Simulation summary

elementary step CH2CHCH2* + * → CH2CCH2* + H* on Mo(111)
functional: optB88-vdW//rev-vdW-DF2
remark: not checked against measurements
ΔEr (each adsorbed species calculated separately): -0.06 eV